Li5OsO6 (C2/m): theory against experiment

Néel temperature. Calculations give 52 K with DFT (r2SCAN). In the lab it is 40 K.

Curie-Weiss temperature. Calculations give 69 K with DFT (r2SCAN). Measurements give -34 K.